| crystal | space group | case | method | photovoltaic efficiency η in sunlight [%] | open-circuit voltage under solar illumination [V] | I_sc per watt of incident sunlight [mA/W] | FF under sunlight [%] |
|---|---|---|---|---|---|---|---|
| AgAl3Sb2Te2 | P-4m2 | light: sun, lifetime: 1, gap: HSE06, bands: semilocal | a photovoltaic cell's simulation (drift-diffusion, with HSE06's gap and AMSET on r2SCAN's bands) | 17.2 | 0.76 | 289 | 78 |